Simulation summary

transition-state theory with Eckart tunneling on PW6B95-D3(BJ)//ωB97X-D3(BJ) run on reaction CrO2Cl2(g) + Si2H6(g) → CrO2(SiH3)Cl(g) + SiH3Cl(g) (remark: not checked against measurements) finished: log10 k_HPL at 100 °C (k in cm³/molecule/s) = -33.0, log10 k_HPL at 200 °C (k in cm³/molecule/s) = -29.1, log10 k_HPL at 300 °C (k in cm³/molecule/s) = -26.6, log10 k_HPL at 400 °C (k in cm³/molecule/s) = -24.7
transition-state theory with Eckart tunneling on ωB97M-V//ωB97X-D3(BJ) run on gas-phase ligand exchange Ru(dmpd)2 + Al(CH3)3 → Ru(dmpd)(CH3) + Al(dmpd)(CH3)2, dmpd: 2,4-dimethylpentadienyl (remark: not checked against measurements; in ωB97M-V at 300 °C it's limited by the products' separation, so only an upper bound) finished: log10 k_HPL at 100 °C (k in cm³/molecule/s) = -37.0, log10 k_HPL at 200 °C (k in cm³/molecule/s) = -30.6, log10 k_HPL at 300 °C (k in cm³/molecule/s) = -26.4, log10 k_HPL at 400 °C (k in cm³/molecule/s) = -23.4
transition-state theory with Eckart tunneling on PW6B95-D3(BJ)//ωB97X-D3(BJ) run on vapor-phase reaction of Co(acac)2 with AlH3 to form CoH(acac) and AlH2(acac), acac: acetylacetonate (remark: not checked against measurements; in ωB97M-V at 300 °C it's limited by collisions, so only an upper bound; one step's saddle wasn't found in DFT; overstated, as the saddle lies below the reactants) finished: log10 k_HPL at 100 °C (k in cm³/molecule/s) = -9.4, log10 k_HPL at 200 °C (k in cm³/molecule/s) = -9.3, log10 k_HPL at 300 °C (k in cm³/molecule/s) = -9.3, log10 k_HPL at 400 °C (k in cm³/molecule/s) = -9.2
transition-state theory with Eckart tunneling on ωB97M-V//ωB97X-D3(BJ) run on the gas-phase addition RuO4 + SiH2Cl2 → RuO3(SiH2ClO)Cl (remark: not checked against measurements; may be far slower at low pressure) finished: log10 k_HPL at 100 °C (k in cm³/molecule/s) = -30.7, log10 k_HPL at 200 °C (k in cm³/molecule/s) = -27.2, log10 k_HPL at 300 °C (k in cm³/molecule/s) = -24.8, log10 k_HPL at 400 °C (k in cm³/molecule/s) = -23.1
transition-state theory with Eckart tunneling on PBE0-D3(BJ)//ωB97X-D3(BJ) run on gas-phase protolysis Ru(C2H5)Cp(CO)2 + N2H4 → Ru(NH2NH)(C2H5)(CO)2 + CpH (remark: the same calculation in ωB97M-V missed its lab check on rates; part of the path wasn't followed, so the barrier may be higher) finished: log10 k_HPL at 100 °C (k in cm³/molecule/s) = -28.2, log10 k_HPL at 200 °C (k in cm³/molecule/s) = -25.4, log10 k_HPL at 300 °C (k in cm³/molecule/s) = -23.6, log10 k_HPL at 400 °C (k in cm³/molecule/s) = -22.3
transition-state theory with Eckart tunneling on ωB97M-V//ωB97X-D3(BJ) run on the gas-phase ligand exchange NbCl5 + SiH3N(CH3)2 → Nb(N(CH3)2)Cl4 + SiH3Cl (remark: not checked against measurements) finished: log10 k_HPL at 100 °C (k in cm³/molecule/s) = -18.6, log10 k_HPL at 200 °C (k in cm³/molecule/s) = -18.1, log10 k_HPL at 300 °C (k in cm³/molecule/s) = -17.7, log10 k_HPL at 400 °C (k in cm³/molecule/s) = -17.4
transition-state theory with Eckart tunneling on r2SCAN-D4//ωB97X-D3(BJ) run on gas-phase protolysis MoO2Cl2 + (CH3)2NNH2 → MoO2(CH3N(CH3)NH)Cl + HCl (remark: the same calculation in ωB97M-V missed its lab check on rates) finished: log10 k_HPL at 100 °C (k in cm³/molecule/s) = -16.2, log10 k_HPL at 200 °C (k in cm³/molecule/s) = -16.1, log10 k_HPL at 300 °C (k in cm³/molecule/s) = -16.0, log10 k_HPL at 400 °C (k in cm³/molecule/s) = -15.9
transition-state theory with Eckart tunneling on PBE0-D3(BJ)//ωB97X-D3(BJ) run on gas-phase abstraction pathway from Al(CH3)3 + OH to Al(CH2)(CH3)2 + H2O (remark: in ωB97M-V at 300 °C it's limited by collisions, so only an upper bound; overstated, as the saddle lies below the reactants; the pair may be trapped as a complex) finished: log10 k_HPL at 100 °C (k in cm³/molecule/s) = -9.2, log10 k_HPL at 200 °C (k in cm³/molecule/s) = -9.2, log10 k_HPL at 300 °C (k in cm³/molecule/s) = -9.1, log10 k_HPL at 400 °C (k in cm³/molecule/s) = -9.1
transition-state theory with Eckart tunneling on PBE0-D3(BJ)//ωB97X-D3(BJ) run on gas-phase abstraction pathway from Zn(C2H5)2 + OH to Zn(CH3CH)(C2H5) + H2O (remark: in ωB97M-V at 300 °C it's limited by collisions, so only an upper bound; overstated, as the saddle lies below the reactants) finished: log10 k_HPL at 100 °C (k in cm³/molecule/s) = -9.2, log10 k_HPL at 200 °C (k in cm³/molecule/s) = -9.2, log10 k_HPL at 300 °C (k in cm³/molecule/s) = -9.2, log10 k_HPL at 400 °C (k in cm³/molecule/s) = -9.2
transition-state theory with Eckart tunneling on PW6B95-D3(BJ)//ωB97X-D3(BJ) run on the gas-phase protolysis MoH2Cp2 + HCl → MoH2CpCl + CpH (remark: the same calculation in ωB97M-V missed its lab check on rates) finished: log10 k_HPL at 100 °C (k in cm³/molecule/s) = -28.9, log10 k_HPL at 200 °C (k in cm³/molecule/s) = -25.5, log10 k_HPL at 300 °C (k in cm³/molecule/s) = -23.3, log10 k_HPL at 400 °C (k in cm³/molecule/s) = -21.8
transition-state theory with Eckart tunneling on r2SCAN-D4//ωB97X-D3(BJ) run on the gas-phase reaction Hf(CH3)2Cp2 + SiF(OSiH3)3 → Hf(CH3)Cp2F + Si(CH3)(OSiH3)3, second reactant: a molecular model of a fluoride; surface modeled: silica (remark: not checked against measurements) finished: log10 k_HPL at 100 °C (k in cm³/molecule/s) = -29.4, log10 k_HPL at 200 °C (k in cm³/molecule/s) = -26.8, log10 k_HPL at 300 °C (k in cm³/molecule/s) = -25.2, log10 k_HPL at 400 °C (k in cm³/molecule/s) = -23.9
transition-state theory with Eckart tunneling on CCSD(T)//ωB97X-D3(BJ) run on reaction AlH(CH3)2(g) + SiHCl3(g) → Al(SiCl3)(CH3)2(g) + H2(g) (remark: not checked against measurements) finished: log10 k_HPL at 100 °C (k in cm³/molecule/s) = -29.3, log10 k_HPL at 200 °C (k in cm³/molecule/s) = -26.3, log10 k_HPL at 300 °C (k in cm³/molecule/s) = -24.3, log10 k_HPL at 400 °C (k in cm³/molecule/s) = -22.8
transition-state theory with Eckart tunneling on r2SCAN-D4//ωB97X-D3(BJ) run on gas-phase conversion of TaI5 to Ta(NH2NH)I4 via protonolysis by N2H4 with release of HI (remark: the same calculation in ωB97M-V missed its lab check on rates; overstated, as the saddle lies below the reactants) finished: log10 k_HPL at 100 °C (k in cm³/molecule/s) = -10.0, log10 k_HPL at 200 °C (k in cm³/molecule/s) = -11.2, log10 k_HPL at 300 °C (k in cm³/molecule/s) = -11.9, log10 k_HPL at 400 °C (k in cm³/molecule/s) = -12.5
transition-state theory with Eckart tunneling on PBE0-D3(BJ)//ωB97X-D3(BJ) run on the gas-phase reaction Ru(chd)(CO)2 + Si(OH)2(OSiH3)2 → RuH(OSi(OH)(OSiH3)2)(chd)(CO)2, second reactant: a molecular model of a geminal silanol; surface modeled: silica; chd: 1,3-cyclohexadiene (remark: not checked against measurements) finished: log10 k_HPL at 100 °C (k in cm³/molecule/s) = -26.5, log10 k_HPL at 200 °C (k in cm³/molecule/s) = -24.7, log10 k_HPL at 300 °C (k in cm³/molecule/s) = -23.4, log10 k_HPL at 400 °C (k in cm³/molecule/s) = -22.4
transition-state theory with Eckart tunneling on r2SCAN-D4//ωB97X-D3(BJ) run on vapor-phase conversion of WF6 and TiCl4 into WClF5 and TiCl3F by exchange of ligands (remark: not checked against measurements) finished: log10 k_HPL at 100 °C (k in cm³/molecule/s) = -23.3, log10 k_HPL at 200 °C (k in cm³/molecule/s) = -21.5, log10 k_HPL at 300 °C (k in cm³/molecule/s) = -20.3, log10 k_HPL at 400 °C (k in cm³/molecule/s) = -19.5
transition-state theory with Eckart tunneling on PW6B95-D3(BJ)//ωB97X-D3(BJ) run on the gas-phase ligand exchange SiHCl3 + Al(CH3)3 → SiCl3CH3 + AlH(CH3)2 (remark: not checked against measurements) finished: log10 k_HPL at 100 °C (k in cm³/molecule/s) = -25.8, log10 k_HPL at 200 °C (k in cm³/molecule/s) = -23.6, log10 k_HPL at 300 °C (k in cm³/molecule/s) = -22.1, log10 k_HPL at 400 °C (k in cm³/molecule/s) = -21.1
transition-state theory with Eckart tunneling on PBE0-D3(BJ)//ωB97X-D3(BJ) run on the gas-phase reaction Hf(N(CH3)2)3Cp + HOSiH2OSiH2OH → Hf(OSiH2OSiH2OH)(N(CH3)2)3 + CpH, path: proton relay through the neighboring OH; second reactant: a molecular model of a pair of neighbouring silanols; surface modeled: silica (remark: not checked against measurements; the direct proton transfer may be lower) finished: log10 k_HPL at 100 °C (k in cm³/molecule/s) = -27.5, log10 k_HPL at 200 °C (k in cm³/molecule/s) = -25.5, log10 k_HPL at 300 °C (k in cm³/molecule/s) = -24.2, log10 k_HPL at 400 °C (k in cm³/molecule/s) = -23.2
transition-state theory with Eckart tunneling on r2SCAN-D4//ωB97X-D3(BJ) run on the gas-phase ligand exchange AlH(CH3)2 + SiH2Cl2 → AlH2(CH3) + SiHCl2CH3 (remark: not checked against measurements) finished: log10 k_HPL at 100 °C (k in cm³/molecule/s) = -23.5, log10 k_HPL at 200 °C (k in cm³/molecule/s) = -21.8, log10 k_HPL at 300 °C (k in cm³/molecule/s) = -20.7, log10 k_HPL at 400 °C (k in cm³/molecule/s) = -19.8
transition-state theory with Eckart tunneling on r2SCAN-D4//ωB97X-D3(BJ) run on homogeneous gas reaction MoOCl4 + N2H4 → Mo(NH2NH)(OH)Cl4 (addition route) (remark: not checked against measurements; may be far slower at low pressure) finished: log10 k_HPL at 100 °C (k in cm³/molecule/s) = -18.8, log10 k_HPL at 200 °C (k in cm³/molecule/s) = -18.2, log10 k_HPL at 300 °C (k in cm³/molecule/s) = -17.6, log10 k_HPL at 400 °C (k in cm³/molecule/s) = -17.2
transition-state theory with Eckart tunneling on CCSD(T)//ωB97X-D3(BJ) run on gas-phase oxidative addition IrCp(CO) + CH3OH → IrH(CH3O)Cp(CO) (remark: the same calculation in ωB97M-V missed its lab check on rates; needs a change of spin, so may be far slower; overstated, as the saddle lies below the reactants; may be far slower at low pressure; a path in another spin may be far faster; strong spin-orbit coupling is left out; its basis overbinds saddles with such heavy atoms, so the barrier is probably too low) finished: log10(k∞/cm³ molecule⁻¹ s⁻¹) at 100 °C on the singlet surface = -9.4, log10(k∞/cm³ molecule⁻¹ s⁻¹) at 200 °C on the singlet surface = -9.8, log10(k∞/cm³ molecule⁻¹ s⁻¹) at 300 °C on the singlet surface = -10.6, log10(k∞/cm³ molecule⁻¹ s⁻¹) at 400 °C on the singlet surface = -11.2
transition-state theory with Eckart tunneling on CCSD(T)//ωB97X-D3(BJ) run on the gas-phase insertion MoO2Cl2 + SiF2 → MoO2(SiClF2)Cl (remark: the same calculation in ωB97M-V missed its lab check on rates; a lower saddle may exist; may be far slower at low pressure; its basis overbinds saddles with such heavy atoms, so the barrier is probably too low) finished: log10 k_HPL at 100 °C (k in cm³/molecule/s) = -15.4, log10 k_HPL at 200 °C (k in cm³/molecule/s) = -15.2, log10 k_HPL at 300 °C (k in cm³/molecule/s) = -15.1, log10 k_HPL at 400 °C (k in cm³/molecule/s) = -15.0
transition-state theory with Eckart tunneling on r2SCAN-D4//ωB97X-D3(BJ) run on vapor-phase conversion of ZrCl4 and SiH2Cl2 into ZrHCl3 and SiHCl3 by exchange of ligands (remark: not checked against measurements; a lower saddle may exist) finished: log10 k_HPL at 100 °C (k in cm³/molecule/s) = -28.9, log10 k_HPL at 200 °C (k in cm³/molecule/s) = -25.9, log10 k_HPL at 300 °C (k in cm³/molecule/s) = -23.9, log10 k_HPL at 400 °C (k in cm³/molecule/s) = -22.5
transition-state theory with Eckart tunneling on CCSD(T)//ωB97X-D3(BJ) run on the gas-phase protolysis SiH2I2 + CH3OH → SiH2IOCH3 + HI (remark: the same calculation in ωB97M-V missed its lab check on rates; a lower saddle may exist; its basis overbinds saddles with such heavy atoms, so the barrier is probably too low) finished: log10 k_HPL at 100 °C (k in cm³/molecule/s) = -21.8, log10 k_HPL at 200 °C (k in cm³/molecule/s) = -20.2, log10 k_HPL at 300 °C (k in cm³/molecule/s) = -19.2, log10 k_HPL at 400 °C (k in cm³/molecule/s) = -18.5
transition-state theory with Eckart tunneling on CCSD(T)//ωB97X-D3(BJ) run on the gas-phase abstraction InCl3 + H → InCl2 + HCl (remark: this method's rates of abstraction were about tenfold off measurements; overstated, as the saddle lies below the reactants; its basis overbinds saddles with such heavy atoms, so the barrier is probably too low) finished: log10 k_HPL at 100 °C (k in cm³/molecule/s) = -11.3, log10 k_HPL at 200 °C (k in cm³/molecule/s) = -11.1, log10 k_HPL at 300 °C (k in cm³/molecule/s) = -10.9, log10 k_HPL at 400 °C (k in cm³/molecule/s) = -10.8
transition-state theory with Eckart tunneling on PBE0-D3(BJ)//ωB97X-D3(BJ) run on vapor-phase conversion of MoF6 and Zn(C2H5)2 into Mo(C2H5)F5 and Zn(C2H5)F by exchange of ligands (remark: not checked against measurements) finished: log10 k_HPL at 100 °C (k in cm³/molecule/s) = -20.5, log10 k_HPL at 200 °C (k in cm³/molecule/s) = -19.4, log10 k_HPL at 300 °C (k in cm³/molecule/s) = -18.7, log10 k_HPL at 400 °C (k in cm³/molecule/s) = -18.1
transition-state theory with Eckart tunneling on PW6B95-D3(BJ)//ωB97X-D3(BJ) run on gas-phase reaction Mo(cyclo[CH2CHCHCHCHCHCH])(CO)2 + C6H5OH → MoH(cyclo[CH2CHCHCHCHCHCH])(OC6H5)(CO)2, second reactant: a molecular model of a phenolic hydroxyl; surface modeled: an oxidised carbon mask, or a resist (remark: not checked against measurements) finished: log10 k_HPL at 100 °C (k in cm³/molecule/s) = -16.9, log10 k_HPL at 200 °C (k in cm³/molecule/s) = -16.7, log10 k_HPL at 300 °C (k in cm³/molecule/s) = -16.6, log10 k_HPL at 400 °C (k in cm³/molecule/s) = -16.5
transition-state theory with Eckart tunneling on PW6B95-D3(BJ)//ωB97X-D3(BJ) run on gas-phase abstraction Ru(EtCp)(dmpd) + OH → Ru(cyclo[C(CH2CH2)CHCHCHCH])(dmpd) + H2O, dmpd: 2,4-dimethylpentadienyl (remark: not checked against measurements; overstated, as the saddle lies below the reactants; the pair may be trapped as a complex) finished: log10 k_HPL at 100 °C (k in cm³/molecule/s) = -10.7, log10 k_HPL at 200 °C (k in cm³/molecule/s) = -11.3, log10 k_HPL at 300 °C (k in cm³/molecule/s) = -11.6, log10 k_HPL at 400 °C (k in cm³/molecule/s) = -11.9
transition-state theory with Eckart tunneling on PW6B95-D3(BJ)//ωB97X-D3(BJ) run on gas-phase reaction HfCpCl3 + SiH(NH2)3 → HfHCl3 + Si(NH2)3(cyclo[CHCHCHCHCH]), second reactant: a molecular model of a hydride on nitride; surface modeled: silicon nitride (remark: not checked against measurements; another of the model's groups binds in the highest saddle, which may lie too low) finished: log10 k_HPL at 100 °C (k in cm³/molecule/s) = -37.1, log10 k_HPL at 200 °C (k in cm³/molecule/s) = -31.4, log10 k_HPL at 300 °C (k in cm³/molecule/s) = -28.7, log10 k_HPL at 400 °C (k in cm³/molecule/s) = -26.9
transition-state theory with Eckart tunneling on r2SCAN-D4//ωB97X-D3(BJ) run on the gas-phase protolysis NiCp2 + HCOOH → Ni(HCOO)Cp + CpH (remark: the same calculation in ωB97M-V missed its lab check on rates) finished: log10 k_HPL at 100 °C (k in cm³/molecule/s) = -20.6, log10 k_HPL at 200 °C (k in cm³/molecule/s) = -19.1, log10 k_HPL at 300 °C (k in cm³/molecule/s) = -18.2, log10 k_HPL at 400 °C (k in cm³/molecule/s) = -17.5
transition-state theory with Eckart tunneling on PBE0-D3(BJ)//ωB97X-D3(BJ) run on gas-phase abstraction Ir(EtCp)(chd) + OH → Ir(cyclo[CH2CHCHCHCHCH])(EtCp) + H2O, chd: 1,3-cyclohexadiene (remark: not checked against measurements; part of the path wasn't followed, so the barrier may be higher; overstated, as the saddle lies below the reactants) finished: log10 k_HPL at 100 °C (k in cm³/molecule/s) = -9.3, log10 k_HPL at 200 °C (k in cm³/molecule/s) = -9.4, log10 k_HPL at 300 °C (k in cm³/molecule/s) = -9.7, log10 k_HPL at 400 °C (k in cm³/molecule/s) = -10.1
transition-state theory with Eckart tunneling on r2SCAN-D4//ωB97X-D3(BJ) run on the gas-phase addition MoOCl4 + BCl3 → Mo(BCl2O)Cl5 (remark: not checked against measurements; may be far slower at low pressure) finished: log10 k_HPL at 100 °C (k in cm³/molecule/s) = -22.1, log10 k_HPL at 200 °C (k in cm³/molecule/s) = -20.6, log10 k_HPL at 300 °C (k in cm³/molecule/s) = -19.6, log10 k_HPL at 400 °C (k in cm³/molecule/s) = -18.9
transition-state theory with Eckart tunneling on PW6B95-D3(BJ)//ωB97X-D3(BJ) run on gas-phase oxidative addition of SiH4 to Ir(Me-amd)(CO)2 to give IrH(Me-amd)(SiH3)(CO)2, Me-amd: N,N'-dimethylacetamidinate (remark: the same calculation in ωB97M-V missed its lab check on rates; may be far slower at low pressure) finished: log10 k_HPL at 100 °C (k in cm³/molecule/s) = -21.2, log10 k_HPL at 200 °C (k in cm³/molecule/s) = -19.6, log10 k_HPL at 300 °C (k in cm³/molecule/s) = -18.6, log10 k_HPL at 400 °C (k in cm³/molecule/s) = -17.8